Calculated properties

tetragonal BMn₂ in I4/mcm, No. 140 by r²SCAN => shear modulus 175 GPa, modulus of elasticity in tension 413 GPa, Poisson coefficient 0.18, calculated density 7.30 g/cm3, K 216 GPa, universal anisotropy factor A_U 0.15; vs measured: density = 7.2 g/cm³ (CuAl2 type, directly measured, not X-ray, direct density measurement)